Calculations on hafnium titanium zirconium oxide (HfTiZr₂O₈) [No. 111] with DFT (LDA) (remark: doubtful: it includes the strain energy of another functional's geometry) yield an energy of mixing from HfZrO4 and TiZrO4 in the Pban structure of -9.048 meV/atom.